{"compound": "In3SeF7", "system": "neutral F vacancy (site 1 of 3) in a sheet, 33-atom cell", "method": "DFT-r2SCAN", "out-of-plane distance between the outermost atoms [Å]": 2.946, "mean outward relaxation of the nearest neighbours around the defect [Å]": -0.065, "largest displacement of a host atom [Å]": 1.940}
{"compound": "Pt3TaTeSe7", "system": "neutral Ta-on-Pt antisite (next to 6 Se) in a sheet, 36-atom cell", "method": "DFT-r2SCAN", "out-of-plane distance between the outermost atoms [Å]": 3.659, "mean outward relaxation of the nearest neighbours around the defect [Å]": 0.114, "largest displacement of a host atom [Å]": 0.803}
{"compound": "Pt3Se4Te2", "system": "neutral Te vacancy (site 2 of 2) in a sheet, 27-atom supercell", "method": "DFT-r2SCAN", "out-of-plane distance between the outermost atoms [Å]": 2.890, "mean outward relaxation of the nearest neighbours around the defect [Å]": -0.016, "largest displacement of a host atom [Å]": 0.097}
{"compound": "rhombohedral LaH2Cl", "space_group": "No. 166", "system": "2D sheet, 3 layers thick", "method": "HSE06+D3", "remark": "doubtful: the cell may not be fully relaxed", "out-of-plane distance between the outermost atoms [Å]": 26.98, "mean interlayer distance [Å]": 9.963}
{"compound": "SnTiO3", "system": "neutral Ti vacancy in a sheet, 30-atom supercell", "method": "DFT-PBEsol", "out-of-plane distance between the outermost atoms [Å]": 4.275, "mean outward relaxation of the nearest neighbours around the defect [Å]": 0.182, "largest displacement of a host atom [Å]": 1.341}
{"compound": "Mo2SeTe3", "system": "neutral Mo-on-Se antisite in a sheet, 36-atom cell", "method": "DFT-PBEsol", "out-of-plane distance between the outermost atoms [Å]": 4.047, "mean outward relaxation of the nearest neighbours around the defect [Å]": 0.018, "largest displacement of a host atom [Å]": 0.232}
{"compound": "TiMo4S8Se2", "system": "neutral S vacancy (site 2 of 8) in a sheet, 30-atom supercell", "method": "DFT-r2SCAN", "out-of-plane distance between the outermost atoms [Å]": 3.374, "mean outward relaxation of the nearest neighbours around the defect [Å]": -0.027, "largest displacement of a host atom [Å]": 0.128}
{"compound": "VNICl3", "system": "S incorporated on the Cl sublattice (site 3 of 3) in a sheet, with 5.56% sulfur", "method": "DFT-r2SCAN", "out-of-plane distance between the outermost atoms [Å]": 5.787, "mean shortest interatomic distance from the doping site [Å]": 2.141, "relative change in area per atom [%]": 0.037}